crystal & space group & theory & remark & top zone-centre optical mode [1/cm] \\
\hline
CdInSbTe & R3m, #160 & GGA-PBEsol & without LO-TO splitting & 178 \\
K2Li4PSb & Pmm2 & PBEsol+D4 & without LO-TO splitting & 455 \\